| Formula | Case | Method | Remark | Partial charge of the attacked zinc from Bader analysis [e] | QTAIM charge of the leaving O atom [e] | net Bader charge on the reacting molecule's F [e] | Transferred-H Bader charge [e] |
|---|---|---|---|---|---|---|---|
| InGaZnO4 (amorphous) | reaction Zn-O + HF → Zn-F + H-O of one molecule with one Zn-O bond, at one 1.99 Å bond picked for a low product, with the attacked Zn bonded to 4 O, and the leaving O to 1 Ga, 1 Zn and 1 In at angles of 100° and 116° to the bond, in the product | r2SCAN+rVV10 | a learned potential made the glass; other bonds change too; the molecule falls apart with no barrier | 1.30 | -1.30 | -0.79 | 0.66 |